elementary step CH₂N* + * → HCN* + H* on Ru(101̄5) by rev-vdW-DF2 (remark: not checked against measurements) -> reaction energy with each species adsorbed separately -0.49 eV
Mo(110) (clean surface), reaction [C4H9S]* + TaCl5 → Cl* + [C4H9S]TaCl4 at a full inhibitor layer of butanethiol (bound by BuSH → C4H9S* + ½ H2; 5.9 per nm²), 1.54 nm² of surface per supercell by r2SCAN+rVV10 (remark: not checked against measurements; the separated products may be too high) -> reaction energy from the separated reactants to the separated products 1.05 eV